DFT results

With r²SCAN, static, by perturbation theory, we obtain for aluminium antimonide a static powder d$_{eff}$ of 53.40 pm/V and a largest zero-frequency second-harmonic coefficient d for co-polarized fields of 72.96 pm/V. Calculations on PdTe$_{5}$ in P$\bar{3}$m1 (wavelength: 532, thickness: 10) with PBEsol yield a C* value in CIELAB colour space of 1, a solar absorptivity of a planar surface of 16 %, a luminous transmittance T$_{lum}$ at a film thickness of 10 nm of 20 % and a hyperbolic window width ΔE of 0.00 eV. Calculations on LaMgZn in P-62m with PBEsol yield a logarithmically averaged phonon energy ħω_log of 9.8 meV, a defect-free London length λ$_{L}$ of 107 nm, a superconducting coherence length in the clean limit of 173 nm, a superconducting gap variation over the Fermi surface of 33 % and a λ × mean-squared phonon energy of 82 meV². With r2SCAN, we obtain for InGeO3 in P-31m a cell volume per atom of 14.7 Å^3/atom.